Computed values

When manganese on the ruthenium site (next to 1 Co, 4 Ru, 8 Si and 1 W) in WRu₃CoSi₅ (No. 99) (1-in-12 replacement) is calculated with DFT-r2SCAN, the average DOS within approximately ±0.4 eV of the Fermi level is 0.445 states/eV per atom.